We ran HSE06 on YbRu<sub>3</sub>B<sub>2</sub> in P6/mmm, No. 191 (remark: 4f levels left out) and found that its theoretical energy band gap is 0.00 eV.
When Pt<sub>2</sub>Al<sub>3</sub> in P-3m1, No. 164 (+2% [11-20] uniaxial strain, lateral dimensions fixed) is calculated with BLYP, the density of states N(E) averaged over approximately E<sub>F</sub> ± 0.2 eV is 0.179 states/eV per atom.
When GeBiSe in C2/m, No. 12 is calculated with rev-vdW-DF2, the heat of formation is -0.05 eV atom⁻¹.
When InSbF6 in R-3 is calculated with AM05, the theoretical energy band gap is 3.50 eV.
When ordered NiCoSi<sub>0.75</sub>Ge<sub>0.25</sub> in Pm, No. 6 (same cell size and shape as Pt<sub>4</sub>Co<sub>4</sub>Si<sub>3</sub>Ge) is calculated with r²SCAN, the density of states N(E) averaged over approximately E<sub>F</sub> ± 0.4 eV is 0.586 states/eV per atom, the electron spin polarization in an energy window around E<sub>F</sub> is -30.52 % and the highest spin magnetic moment among all atomic sites is 1.574 μ_B.
We ran r²SCAN on PbSnZn<sub>2</sub>Te<sub>4</sub> in R3m, No. 160 and found that its density of states N(E) averaged over approximately E<sub>F</sub> ± 0.2 eV is 0.143 states/eV per atom.
We ran r²SCAN on Hf<sub>5</sub>Fe<sub>4</sub>Cu in P4/mmm, No. 123 (remark: doubtful: it includes the strain energy of another functional's geometry) and found that its heat of formation is -0.15 eV atom⁻¹.
When Y<sub>4</sub>Pt<sub>3</sub>Ga in Pmm2, No. 25 (-1% isotropic strain within the (001) plane) is calculated with r²SCAN, the a-axis lattice constant is 3.778 Å, the b-axis lattice constant is 4.370 Å, the c-axis lattice parameter is 10.80 Å, the ρ is 9.409 g/cm^3, the average nearest-neighbor distance ⟨d<sub>NN</sub>⟩ is 2.870 Å and the shortest Ga–X distance (X in the first shell) is 2.748 Å.
We ran GGA-PBEsol on Fe<sub>4</sub>Ir in I4/m, No. 87 (-2.4% isotropic strain within the (100) plane) and found that its density of states N(E) averaged over approximately E<sub>F</sub> ± 0.2 eV is 1.001 states/eV per atom, its electron spin polarization in an energy window around E<sub>F</sub> is 0.28 %, its highest spin magnetic moment among all atomic sites is 2.356 μ_B and its average in-plane stress (tensile positive) is -7.892 GPa.
We ran SOGGA on Li<sub>2</sub>MnZrSe<sub>4</sub> in P2/m, No. 10 (ferromagnetic (001) planes stacked antiferromagnetically) and found that its magnetization M is 0.00 μB/atom.
We ran r²SCAN on LaTaN<sub>2</sub>O in P4mm, No. 99 (remark: doubtful) and found that its m<sub>h</sub>* (harmonic average over directions) is 0.973 m₀.
When NbRh<sub>3</sub>B in Pm-3m, No. 221 is calculated with r²SCAN, the heat of formation is -0.29 eV atom⁻¹.
When MgCd2ZnS4 in P-42m is calculated with LDA, the average volume per atom is 21.8 Å^3/atom.
We ran LAK on Ta<sub>3</sub>SnC<sub>4</sub> in Pm, No. 6 (remark: doubtful: it includes the strain energy of another functional's geometry) and found that its heat of formation is 0.56 eV atom⁻¹.
We ran HSE06 on CdHg3S4 in R3m (+1.2% uniaxial strain along [11-20]) and found that its theoretical energy band gap is 0.67 eV.
When LiBSe<sub>2</sub> in I-42d, No. 122 is calculated with PET-OMat-S (machine-learned potential), the average volume per atom is 18.1 Å^3/atom.